gaseous PH2Et, name: ethylphosphine by r²SCAN-D4//ωB97X-D3(BJ) (remark: this method's mean absolute error is over its lab check's limit) -> ionization energy without geometry relaxation 9.24 eV
gaseous AlMe2(NHtBu), name: (tert-butylamido)dimethylaluminium by r²SCAN-D4//ωB97X-D3(BJ) (remark: this method's mean absolute error is over its lab check's limit) -> ionization energy without geometry relaxation 8.29 eV
gaseous Hf(NCO), name: (isocyanato)hafnium by PBE0-D3(BJ)//ωB97X-D3(BJ) (remark: not checked against measurements) -> ionization energy without geometry relaxation 6.89 eV, IE_ad 6.65 eV, vertical electron affinity (VEA) 0.59 eV, electron affinity E(optimized neutral) − E(optimized anion) 0.61 eV, anion vertical electron detachment energy (VEDE) 0.83 eV
gaseous RuH(CO), name: carbonylhydridoruthenium by ωB97M-V//ωB97X-D3(BJ) (remark: not checked against measurements) -> ionization energy without geometry relaxation 8.09 eV, IE_ad 7.88 eV
gaseous BH2(OH2), name: aquadihydridoboron by CCSD(T)//ωB97X-D3(BJ) (remark: not checked against measurements; the neutral has a lower form) -> ionization energy without geometry relaxation 6.65 eV, IE_ad 5.60 eV, electron affinity (adiabatic, anion in loosely held pieces) 3.53 eV
gaseous Rh(SiH3), name: (silyl)rhodium by B2GP-PLYP-D3(BJ)//ωB97X-D3(BJ) (remark: not checked against measurements; spin-contaminated) -> ionization energy without geometry relaxation 8.41 eV, vertical electron affinity (VEA) 1.06 eV, electron affinity E(optimized neutral) − E(optimized anion) 1.31 eV, anion vertical electron detachment energy (VEDE) 1.41 eV
gaseous TiCl(OMe)3, name: chlorotrimethoxotitanium by r²SCAN-D4//ωB97X-D3(BJ) (remark: not checked against measurements) -> ionization energy without geometry relaxation 9.46 eV, IE_ad 9.11 eV, electron affinity E(optimized neutral) − E(optimized anion) 0.56 eV, anion vertical electron detachment energy (VEDE) 1.21 eV
gaseous WOF2, name: difluorooxotungsten by ωB97M-V//ωB97X-D3(BJ) (remark: not checked against measurements) -> ionization energy without geometry relaxation 9.46 eV, IE_ad 9.32 eV, vertical electron affinity (VEA) 1.20 eV, electron affinity E(optimized neutral) − E(optimized anion) 1.51 eV, anion vertical electron detachment energy (VEDE) 1.94 eV